(0001) surface of titanium carrying 7.6 F per nm² on the terrace, etch step *TiF + *F → TiF2(g) (the Ti is an adatom, and takes F from the terrace), 1.19 nm² slab cell by r2SCAN+rVV10 (remark: r2SCAN+rVV10's magnetism here may be an artefact) => r(Ti-F) at the TS, bond formed 2.60 angstrom, Ti-F distance at the transition state, a bond that the reaction breaks, shorter of two 2.08 angstrom, Ti-F distance at the transition state, a bond that the reaction breaks, longer of two 3.05 angstrom, ω_imag at the TS, lower bound on its absolute value 168 cm^-1
fluorinated anatase TiO2(001), with 4.7 terminal F per nm², etch step *TiF + *O + HF(g) + H2O(g) → *TiF-F + *O-H + H2O(g) (HF splitting its H-F bond over TiF and O, with H2O as the proton's relay), 1.28 nm² slab cell by r2SCAN+rVV10 (remark: the saddle covers only a later part of the step) => r(Ti-F) at the TS, bond formed 1.88 angstrom, O-H distance at the transition state (a bond that the reaction forms, shorter of two) 1.04 Å, O-H distance at the transition state (a bond that the reaction forms, longer of two) 1.79 Å, F-H separation at the saddle point (bond broken in the reaction) 1.41 angstrom, O-H separation at the saddle point (bond broken in the reaction) 1.00 angstrom, ω_imag at the TS, lower bound on its absolute value 73 cm^-1